Crystal  System  Theory  Remark  Result
low-cristobalite SiO2(101) with 4.9 NH2 per square nanometre  etch step (*O)2SiF2 + H2O(g) → (*O)SiF2(OH) + *OH (H2O breaking the Si-O back bond; once the site has reacted with 1 HF), computational cell spanning 1.63 nm² in the surface plane  r2SCAN+rVV10  the surface is metastable, as it has a lower form  ZPE correction to the activation energy from the adsorbed state -0.07 eV; ΔZPE (separated reactants → TS) 0.01 eV; ΔE_ZPE of adsorption into the pre-reaction state 0.08 eV; ZPE correction to ΔE_rxn (product relative to separated reactants) 0.11 eV
β-Si3N4(0001) with 6.0 F and 6.0 NH per nm²  ligand transfer F* + GeCl4 → Cl* + GeFCl3, which hands Cl to a top Si atom (originally bonded to 3 N and 1 F), 1.50 nm² cell  r2SCAN+rVV10  -  zero-point correction to the activation barrier from the adsorbed state -0.02 eV; ΔZPE of the transition state relative to the separated reactants -0.01 eV; ZPE correction to E_ads before reaction 0.01 eV; zero-point correction to ΔE_r, non-interacting reactants to non-interacting products -0.01 eV
Ge(111):F with one F per top Ge  etch step (*Ge)2GeF2 + HCl(g) → (*Ge)GeClF2 + *GeH (HCl breaking the Ge-Ge back bond; once the site has reacted with 1 F2), simulation cell with a 1.25 nm² cross-section parallel to the surface  r2SCAN+rVV10  an adsorbed atom starts beneath the surface; other bonds change too  zero-point correction to the activation barrier from the adsorbed state -0.04 eV; ΔZPE of the transition state relative to the separated reactants 0.00 eV; ZPVE correction to ΔE_rxn (product relative to separated reactants) 0.06 eV